Simulation summary

With PET-MAD-S 1.6 (machine-learned potential), we obtain for YGa2InN4 (P2/m) a formation enthalpy of -0.52 eV per atom.
Calculations on SnTi2O6 (C222) with DFT-r2SCAN (remark: doubtful: it includes the strain energy of another functional's geometry) yield a formation enthalpy of -2.61 eV per atom.
With DFT-PBEsol, we obtain for LiCrSSe (Cm) a formation enthalpy of -0.92 eV per atom.
Calculations on B2 TaMo with DFT-PBE yield a formation enthalpy of -0.19 eV per atom.
Calculations on ordered W0.25Mo0.75Se0.5Te1.5 (Imm2) with vdW-DF-cx (remark: doubtful: it includes the strain energy of another functional's geometry) yield a formation enthalpy of -0.24 eV per atom.
Calculations on SrMgSi (P4/nmm) with PET-OMAD-S (machine-learned potential) yield a formation enthalpy of -0.43 eV per atom.
Calculations on MgHfZr2 (Pmm2) with SCAN (remark: doubtful: it includes the strain energy of another functional's geometry) yield a formation enthalpy of 0.09 eV per atom.
Calculations on TeMoN2Br2 (P-6m2) with DFT-PBE yield a formation enthalpy of 0.29 eV per atom.
Calculations on YScBN3 (Imm2) with MACE-MPA-0 (machine-learned potential) yield a formation enthalpy of -0.88 eV per atom.
Calculations on PbZnS2 (I4/mcm) with PET-OMAD-S (machine-learned potential) yield a formation enthalpy of -0.55 eV per atom.
Calculations on Cu2NiAg (F-43m) with DFT (LDA) yield a formation enthalpy of 0.16 eV per atom.
Calculations on TiHfCN (Cm) with DFT-PBE yield a formation enthalpy of -1.35 eV per atom.
With PET-OMAD-S (machine-learned potential), we obtain for BeZn4S5 (I-4m2) a formation enthalpy of -0.87 eV per atom.
With DFT-PBEsol, we obtain for MgCd4O5 (I-4m2) a formation enthalpy of -1.34 eV per atom.
With DFT-PBE, we obtain for Co3Ni5Si3Ge (Pm) (remark: doubtful: it includes the strain energy of another functional's geometry) a formation enthalpy of -0.40 eV per atom.
With DFT-r2SCAN, we obtain for Be3Cd2Zn2S7 (R3m) (remark: doubtful: it includes the strain energy of another functional's geometry) a formation enthalpy of -0.92 eV per atom.
With PET-OMat-S (machine-learned potential), we obtain for B2NAs (C2/m) (remark: doubtful: it includes the strain energy of another functional's geometry) a formation enthalpy of -0.04 eV per atom.
With PBE+D3(BJ), we obtain for AgAlTe2 (Amm2) a formation enthalpy of -0.09 eV per atom.
Calculations on ordered PdNiGe0.5Si1.5 (Pm) with DFT-PBEsol yield a formation enthalpy of -0.51 eV per atom.
With BLYP, we obtain for Ge3SeTe2 (C2/m) (remark: doubtful: it includes the strain energy of another functional's geometry) a formation enthalpy of -0.02 eV per atom.
Calculations on CuBO2 (P21/c) with DFT-PBEsol yield a formation enthalpy of -1.57 eV per atom.
Calculations on BiLiOS (P4/nmm) with DFT-r2SCAN (remark: doubtful: it includes the strain energy of another functional's geometry) yield a formation enthalpy of -1.23 eV per atom.
Calculations on Sn4C3Ge (P-4m2) with PBE+D3(BJ) yield a formation enthalpy of 0.84 eV per atom.
With BLYP+D3(BJ), we obtain for TlGa3AlN5 (R3m) a formation enthalpy of -0.59 eV per atom.
Calculations on TiTaSiGe (Pmmm) with r2SCAN+rVV10 (remark: doubtful: it includes the strain energy of another functional's geometry) yield a formation enthalpy of -0.34 eV per atom.
Calculations on Zn3SSe2 (Immm) with PET-OMat-S (machine-learned potential) yield a formation enthalpy of -0.43 eV per atom.
With DFT-PBEsol, we obtain for SiCO4 (C2) a formation enthalpy of -1.96 eV per atom.
With PET-MAD-S 1.6 (machine-learned potential), we obtain for LiCaIn2 (F-43m) a formation enthalpy of -0.39 eV per atom.
With WC, we obtain for AuAg2Sn3 (Cmmm) a formation enthalpy of 0.02 eV per atom.
With DFT (LDA), we obtain for Al5InN6 (C2/m) a formation enthalpy of -1.27 eV per atom.
Calculations on ordered Cd0.25Hg0.75S0.5Te0.5 (Cmm2) with DFT-PBEsol yield a formation enthalpy of -0.20 eV per atom.
Calculations on Sc2Zr3Al3 (Amm2) with DFT-PBE yield a formation enthalpy of -0.16 eV per atom.